Computed values

| formula | case | method | remark | shortest O(adsorbate)–Pt(surface) bond length [Å] | d_max(O–Pt_surf) [Å] | height along the surface normal, measured from the adsorbate-free slab's topmost heavy atom [Å] |
|---|---|---|---|---|---|---|
| bare (111)-oriented platinum surface | O atom (bonded to 3 Pt of the surface) of reacted N2O (split into N2 (on Pt) and O (on Pt)), surface coverage 0.94 nm⁻² | r2SCAN+rVV10 | other products may be lower | 2.03 | 2.04 | 1.2 |